First-principles data

Within ωB97M-V//r²SCAN+rVV10, the reaction HfCl4 → HfCl3* + Cl* at a full inhibitor layer of (dimethylamino)trimethylsilane (bound by SiMe3(NMe2) + H* → SiC3H9* + C2H7N; 3.4 per nm²), less one molecule per cell, on amorphous InGaZnO4 with 6.9 OH/nm² (surface cell area 1.16 nm²) (remark: not checked against measurements; from a constrained structure, not a true saddle; one patch of a glass that a learned potential made; the slab has a lower form; the top may be a constrained point on the way into the layer) is found to have an E_TS relative to the separated reactants of -0.56 eV and an E_TS(inhibited) − E_TS(uninhibited), each at its best site of 1.38 eV.
The reaction B-O + HF → B-F + H-O of one molecule with one B-O bond in borosilicate glass (Si30B8O72 model, Si:B = 15:4) (B–O scission at a site chosen as representative, 1.36 Å bond, target B bound to 3 O, leaving-group O shared by 1 B and 1 Si with a bridging angle of 143°) was studied in r²SCAN on r²SCAN+rVV10 geometries (remark: barely checked against measurements; the glass is a bond-switching model; probably about 0.2 eV too low, to judge by coupled cluster on molecules), where its TS energy (relative to the isolated molecule and bare glass) equals 0.80 eV and its reaction barrier measured from the molecule's most stable state beside the bond equals 1.09 eV.